DFT results

ordered BaFe2P1.5As0.5 (Amm2) by DFT (PBE) -> magnetic moment 0.00 μB per atom